{"formula": "non-crystalline In-Zn oxide of metal composition In:Zn = 1:2", "case": "Zn atom (bonded to 4 O at 1.90 to 2.02 Å), defect-free, melt-quenched sample 6", "xc": "LAK on r²SCAN geometries", "remark": "such values missed their lab check; a learned potential made the glass", "C_Q (e²qQ/h) of ⁶⁷Zn [MHz]": 21.9}
{"formula": "α-cristobalite SiO2(101) with 4.9 single silanols per nm²", "case": "band of the bend of OH bonded to Si (mixed with the Si-O stretch of OH bonded to Si; motion of the slab's own bonds; the lower in wavenumber of 2 such; one mode per cell) at the reacting site before the step O-SiMe3* + [AlMe2(OiPr)]2 → O-Al2Me3(OiPr)2* + SiMe4 (earlier: SiMe3(NMe2) binds at O-H and loses NMe2 as HNMe2), 1.6 nm² cell", "xc": "rev-vdW-DF2", "remark": "such values missed their lab check in r2SCAN+rVV10", "ν̃_harm [cm-1]": 867}
{"formula": "reaction HfCpN* + H* → HfN* + CpH* on Hf/N-terminated HfN(100)", "xc": "r²SCAN+rVV10//rev-vdW-DF2", "remark": "the same calculation in rev-vdW-DF2 missed its lab check; the saddle is only one stage's, and another may be higher; DFT didn't follow the whole path", "activation barrier with respect to the separately adsorbed reactants [eV]": 2.32}
{"formula": "Al2O3-covered Ge(001)", "case": "Ge atom (bonded to 1 O at 1.86 Å, 1 F at 2.02 Å and 3 Ge at 2.49 to 2.69 Å; bonded to the added F; 0.2 Å into the Ge from the interface) at a Ge dangling bond (backed by three Ge) with added F (charge 0; 0.1 Å into the amorphous Al2O3 from the interface) in a stack", "xc": "r²SCAN ΔSCF on HSE06 geometries", "remark": "atoms' shifts narrowly missed their lab check; one small model of the interface; includes a wider rearrangement of the stack", "Ge 2p BE shift vs. the same atom without the defect [eV]": 1.12}